First-principles data

compound & space group & case & experiment & functional & remark & calculated energy band gap [eV] \\
\hline
Zr2N2Se & P63/mmc & -1% biaxial strain in the (0001) plane & - & HISS & - & 1.55 \\
cubic tungstia & - & +2.25% [001]/[110] shear strain & unstrained WO3 (phase not stated): band gap 2.6 eV (direct) & HISS+SOC & - & 2.14 \\
Pt5InSi & P4/mmm & - & - & HSE & - & 0.00 \\
tetragonal KN3 (potassium azide) & P4/mmm, no. 123 & - & - & HSE & - & 4.94 \\
monoclinic ordered Ca2SnTe0.5Se2.5 & C2/m, no. 12 & - & - & HSE & - & 1.72 \\
rhombohedral InCsBr2 & R-3m, no. 166 & +1.5% (0001) biaxial strain & - & LAK & - & 2.93 \\
cubic NiYLiSi & F-43m, no. 216 & - & - & TASK & - & 0.90 \\
tetragonal Al4Cu5Ta & P4/mmm, no. 123 & - & - & HSE & - & 0.00 \\
BeCd3Te4 & Cm & - & - & HSE & - & 1.86 \\
tetragonal ordered Ta0.5Nb0.5SiAs & P4mm, no. 99 & - & - & GGA-PBEsol & - & 0.00 \\
KBaAs & F-43m & on the lattice of KBaP & - & HSE & - & 1.69 \\
half-Heusler BiNiY & - & - & - & GGA-PBEsol & - & 0.20 \\
orthorhombic ZnAuZr2 & Pmm2, no. 25 & - & - & HSE12s+SOC & - & 0.00 \\
orthorhombic ordered KTa0.5Nb0.5O3 & Imm2, no. 44 & - & KTa0.5Nb0.5O3 (alloy): band gap 3.6 eV & SOGGA11-X & - & 5.52 \\
monoclinic NbSe2Br2 & C2/m, no. 12 & - & - & rVV10 & - & 0.56 \\
cubic Ag3SbO4 & P-43n, no. 218 & - & - & HSE & doubtful & 0.70 \\